rhombohedral NiPt2Cu (R-3m, rhombohedral); r2SCAN meta-GGA; average Ni Bader charge 0.42 e; average Pt Bader charge -0.36 e; average Cu Bader charge 0.31 e
spinel ZnCr2Se4; r2SCAN meta-GGA; average Zn Bader charge 0.85 e; average Cr Bader charge 1.29 e; average Se Bader charge -0.85 e
tetragonal Sc12TiAl3 (P4/mmm, tetragonal); r2SCAN meta-GGA; average Sc Bader charge 0.84 e; average Ti Bader charge -2.18 e; average Al Bader charge -2.36 e
orthorhombic Sc2PdPtGa4 (Amm2, orthorhombic); r2SCAN meta-GGA; average Sc Bader charge 1.60 e; average Pd Bader charge -1.27 e; average Pt Bader charge -1.71 e; average Ga Bader charge -0.05 e
tetragonal La5Ni2Cu (I4/mcm, tetragonal); r2SCAN meta-GGA; average La Bader charge 0.87 e; average Ni Bader charge -1.42 e; average Cu Bader charge -1.53 e
orthorhombic YMg7Zn5 (Imm2, orthorhombic); r2SCAN meta-GGA; average Y Bader charge 1.34 e; average Zn Bader charge -1.88 e
NiCr3(OH)6Cl2 (R-3m); r2SCAN+U; average Ni Bader charge 1.33 e; average Cr Bader charge 1.48 e; average O Bader charge -1.30 e; average H Bader charge 0.60 e; average Cl Bader charge -0.78 e
Ca2Co5C4 (Fmmm); r2SCAN meta-GGA; average Ca Bader charge 1.33 e; average Co Bader charge 0.37 e; average C Bader charge -1.13 e
rhombohedral Y4NiIr2 (R-3m, rhombohedral); r2SCAN meta-GGA; average Y Bader charge 1.56 e; average Ni Bader charge -1.07 e; average Ir Bader charge -2.58 e
monoclinic Ca3AgSn3 (C2/m, monoclinic); r2SCAN meta-GGA; average Ca Bader charge 1.38 e; average Ag Bader charge -0.71 e; average Sn Bader charge -1.14 e
BaNiSi (Cmce); r2SCAN meta-GGA; average Ba Bader charge 1.22 e; average Ni Bader charge -0.82 e; average Si Bader charge -0.40 e
rhombohedral Ba4Ag2Ga (R-3m, rhombohedral); r2SCAN meta-GGA; average Ba Bader charge 1.05 e; average Ag Bader charge -1.39 e; average Ga Bader charge -1.43 e
C20H20Cl2MnN4O2 (P-1); r2SCAN+rVV10; average N Bader charge -1.34 e; average H Bader charge 0.19 e; average Mn Bader charge 1.52 e; average C Bader charge 0.20 e; average O Bader charge -1.28 e; average Cl Bader charge -0.77 e
hexagonal FrNiI3 (P6_3/mmc, hexagonal); r2SCAN+U+rVV10; average Fr Bader charge 0.84 e; average Ni Bader charge 0.82 e; average I Bader charge -0.55 e
monoclinic Mg8Rh2Ga (C2/m, monoclinic); r2SCAN meta-GGA; average Mg Bader charge 1.44 e; average Rh Bader charge -4.36 e; average Ga Bader charge -2.80 e
triclinic Cm4Se7S (P1, triclinic); r2SCAN meta-GGA; average Bader charge of Cm 1.79 e; average Se Bader charge -0.84 e; average S Bader charge -1.26 e